Calculated properties

DFT-PBEsol gives the band of the C-C stretch of CH3 bonded to C (mixed with the rock of CH3 bonded to C; the lower in wavenumber of 2 such; 4 modes per cell) at the reacting site after the step O-H* + Hf(NEt2)4 → O-Hf(NEt2)3* + HNEt2 on low-cristobalite SiO2(101) (single-silanol coverage: 4.9 nm⁻²) (in-plane cell area of 1.6 nm²) (remark: not checked against measurements; the product may have lower forms; rough, from few k-points) a sum of the two in-plane components of the infrared intensity per cell of 12 km/mol.